First-principles data

formula  symmetry  system  theory  remark  result  experimental value
Mg₂Cd₅Se₇  R3m  -  vdW-DF-cx  doubtful: it includes the strain energy of another functional's geometry  formation energy -0.76 eV/atom  -
AlBN₂  P3m1  under 4 GPa pressure  TM  -  calculated minimum direct band gap 5.238 eV  -
2H delafossite silver aluminium oxide  -  uniaxial strain ∥ [11̄00]: +2.25%, transverse dimensions constant  PET-OMAD-S+D3(BJ) (machine-learned potential)  -  total energy per atom referenced to zero strain 4.966 meV/atom; uniaxial tensile stress (negative in compression) 6.472 GPa  -
BaCu₂Al  C2/m  -  GGA-PBEsol  -  mean atomic volume 22.2 Å³/atom  -
Ba4AgAs  P2/m  -  HSE06+D3(BJ)  -  formation energy -0.47 eV/atom  -
V₂Ni₂PtPd  Pmm2  -  OFR2  -  DOS within ~0.2 eV of EF 0.826 states/eV per atom  -
Sc2GaAlN4  I-4  +1.6% biaxial strain in the (001) plane  GGA-PBEsol  -  mean atomic volume 12.5 Å³/atom  -
Zn₄OS₃  P4̄3m  -  r²SCAN  -  mean atomic volume 17.4 Å³/atom  -
Ca₂YAgSe₄  P2/m  -  LDA  doubtful  average electron effective mass 0.39 m₀  -
TiNb2Ir9  P-3m1  -  GGA-PBEsol  -  calculated band gap 0.00 eV  -
SrMgS₂O₈  R3̄  ε_biax = +1.5% in the (0001) plane  MACE-MPA-0 (machine-learned potential)  -  total energy per atom referenced to zero strain 2.261 meV/atom; average in-plane normal stress (+ tensile, − compressive) 1.907 GPa  -
Mg₂AuCu  Fm3̄m  -  r2SCAN-L  -  mean atomic volume 16.4 Å³/atom  -
Mg₂YAg₃  P4/mmm  -  GGA-PBEsol  doubtful  bulk resistivity at room temperature 12.3 micro-ohm cm  -
Mg₄ZnS₄Te  I4̄  -  OFR2  doubtful: it includes the strain energy of another functional's geometry  alloy formation enthalpy from the I4̄ parent compounds Zn₅S₄Te and Mg₅S₄Te 17.78 meV/atom  -
BaGa₂Al₄  Cmmm  -  PET-OMAD-S (machine-learned potential)  -  formation energy -0.21 eV/atom  -
Ca₃ZnAl₃Cd₂  P6̄2m  -  GGA-PBEsol  -  bulk elastic modulus 51 GPa  -
CaNi₄S₄O₄  C2/m  -  HSE03  -  DOS within ~0.4 eV of EF 0.106 states/eV per atom  -
lead niobate  C2/m  under biaxial strain of +3% in the (001) plane, other dimensions fixed  r2SCAN+rVV10  -  calculated band gap 2.94 eV  -
Sr3Al2O6  I4/mmm  +0.8% biaxial strain in the (001) plane  PET-OMAD-S+D3(BJ) (machine-learned potential)  -  total energy per atom referenced to zero strain 1.604 meV/atom; average in-plane normal stress (+ tensile, − compressive) 2.531 GPa  -
LuNa2GaS4  I-4  -  GGA-PBEsol  -  lowest zone-center optical phonon frequency (negative if imaginary) 81.52 cm⁻¹; orientationally averaged electronic relative permittivity εr,∞ 4.272; directionally averaged long-wavelength refractive index 2.067; optical birefringence (extraordinary minus ordinary) 0.000  -
2H delafossite YCuO₂  -  ε_biax = +0.5% in the (0001) plane  BLYP  -  total energy per atom referenced to zero strain 0.277 meV/atom; average in-plane normal stress (+ tensile, − compressive) 0.894 GPa  -
NiAs-type PtSn  P63/mmc  -  r²SCAN  -  lattice parameter a 4.136 Å; length of lattice vector c 5.477 Å; ρ_calc 12.84 g cm⁻³; average nearest-neighbor distance 2.746 Å; shortest Pt–X distance (X in the first shell) 2.739 Å; longest Pt bond length in the first coordination shell 2.753 Å  a = 4.111, c = 5.439 Å (NiAs type (B8), X-ray diffraction), density 13.18 g/cm³ (niggliite, nickeline group)
SrPtAgGe₂  F222  -  r²SCAN  -  DOS within ~0.4 eV of EF 0.440 states/eV per atom; maximum zone-centre vibrational frequency of the computational cell 199.3 cm⁻¹  -
YRh2Sn  I4/mmm  -  r²SCAN  -  mean atomic volume 18.0 Å³/atom  -
InCdBiBr₅Cl  P1  -  GGA-PBEsol  -  average electron effective mass 0.91 m₀  -
Ir₅Cd  P4/mmm  -  GGA-PBEsol  -  elastic modulus C33 420.3 GPa; elastic modulus C44 113.9 GPa; Poisson's ratio (Voigt–Reuss–Hill average) 0.296; aggregate compressional wave velocity VP 4.843 km s⁻¹; vt (polycrystal) 2.608 km s⁻¹; Debye temperature from elastic wave velocities 353.3 K  -
Sc₂InAl₃N₆  Pm  -  HSE06  -  maximum zone-centre vibrational frequency of the computational cell 748.7 cm⁻¹  -
La6Sb2AsTe3  C2/m  -  GGA-PBEsol  -  formation energy -1.50 eV/atom  -
ordered PbSe₀.₈Te₀.₂  C2/m  -0.75% axial strain in the [001] direction  LDA  -  total energy per atom referenced to zero strain 0.259 meV/atom; uniaxial tensile stress (negative in compression) -0.383 GPa  -
K₂SrCdBiSb  I2₁2₁2₁  -  r²SCAN  -  average electron effective mass 0.10 m₀  -
sodium magnesium orthophosphate  I4̄  under 20 GPa pressure  SCAN+rVV10  -  calculated band gap 6.34 eV  -
NaSr₂O₆I  R3̄  -  r2SCAN+D4  -  static dielectric constant ε0 12.0  -